## tetragonal Sr2InAg4Ga3 intermetallic (space group P-4m2, tetragonal)
PET-OMat-S (machine-learned potential) results
average volume per atom: 23 Å3/atom

## monoclinic Hg2Zn6SeSTe6 (space group Cm, monoclinic)
r2SCAN results
average volume per atom: 28 Å3/atom

## tetragonal Ag5Cu2 intermetallic (space group I4/mmm, tetragonal)
r2SCAN results
average volume per atom: 16 Å3/atom

## monoclinic Zr2Fe2Cu intermetallic (space group C2/c, monoclinic)
r²SCAN+rVV10 results
average volume per atom: 15 Å3/atom

## Hf2Si (space group P-62m)
r²SCAN+SOC results
average volume per atom: 19 Å3/atom

## orthorhombic GaO (gallium oxide) (space group Immm, orthorhombic)
r2SCAN results
average volume per atom: 13 Å3/atom

## tetragonal Zr4VIrGa2 intermetallic (space group I4/mmm, tetragonal)
PBEsol results
average volume per atom: 18 Å3/atom

## rhombohedral Na3LiAu4Br8 (sodium lithium gold bromide) (space group R-3m, rhombohedral)
PET-OMat-S (machine-learned potential) results
average volume per atom: 34 Å3/atom

## tetragonal Zn4Cd3InGa4 intermetallic (space group I4mm, tetragonal)
vdW-DF3-opt2 results
average volume per atom: 19 Å3/atom

## Pb2Bi2S5 (space group P-3m1)
rev-vdW-DF2 results
average volume per atom: 26 Å3/atom

## monoclinic Sr2Ca4SeTe5 (space group C2/m, monoclinic)
HSE06 results
average volume per atom: 33 Å3/atom

## Ba2Cu2Cr2TeS5 (space group Pm)
r2SCAN results
average volume per atom: 22 Å3/atom